First-principles data

| crystal | system | method | remark | result |
|---|---|---|---|---|
| Ta(NtBu)(NEt2)3 adsorbed on bare monoclinic ZrO2(-111) | coverage 0.56 per nm², intact | ωB97M-V//r2SCAN+rVV10 | not checked against measurements; at best metastable, as a reacted form is lower in r2SCAN+rVV10 | E_slab+ads − E_slab − E_ads,free -3.31 eV |
| SiHMe3 adsorbed on Si(110), with one H on each top Si atom | not dissociated, surface concentration 0.80E14 cm-2 | ωB97M-V//r2SCAN+rVV10 | not checked against measurements | E_slab+ads − E_slab − E_ads,free -0.33 eV |
| Hf(NMe2)4 adsorbed on a free monolayer of MoS2 | not dissociated, surface concentration 0.72E14 cm-2 | RPA+rSE@PBEsol//r2SCAN+rVV10 | not checked against measurements; probably bound too strongly, as single excitations are large | E_slab+ads − E_slab − E_ads,free -0.93 eV |
| SiF4(ads) on Ir(211) | - | RPBE//rev-vdW-DF2 | the same calculation in rev-vdW-DF2 missed its lab check | chemisorption or physisorption energy (negative if bound) 0.14 eV; E_form (ref. HF(g), SiH4(g), H2(g)) -4.50 eV |
| Sc(acac)3 adsorbed on Al/Sc-terminated Al3Sc(111) | acac: acetylacetonate | RPBE//rev-vdW-DF2 | the same calculation in rev-vdW-DF2 missed its lab check | chemisorption or physisorption energy (negative if bound) 0.71 eV; reaction energy to form it from solid scandium and gaseous CH4, H2O and H2 13.76 eV |
| SiH4 adsorbed on α-cristobalite SiO2(101) with 4.9 Cl per nm² | not dissociated, surface concentration 0.61E14 cm-2 | RPA+rSE@PBEsol//r2SCAN+rVV10 | not checked against measurements | E_slab+ads − E_slab − E_ads,free -0.21 eV |
| Pt(MeCp)Me3 adsorbed on hydroxylated bixbyite Y2O3(111), with 3.1 bridging OH per nm² | coverage 0.52 per nm², intact | HSE06-D3//r2SCAN+rVV10 | not checked against measurements | E_slab+ads − E_slab − E_ads,free -1.20 eV |
| trisilylamine adsorbed on Si0.5Ge0.5(100), with OH on each dimer's Si and H on its Ge, on alternate sides of the row | not dissociated, surface concentration 0.82E14 cm-2 | ωB97M-V//r2SCAN+rVV10 | not checked against measurements; one random arrangement of the alloy | E_slab+ads − E_slab − E_ads,free -0.74 eV |